Computed values

We ran OFR2 on ZrNbTi2Ge2 (space group I4mm, #107) (remark: doubtful: it includes the strain energy of another functional's geometry) and found that its mixing energy relative to NbTiGe and ZrTiGe in the I4/mmm structure is -4.475 meV per atom.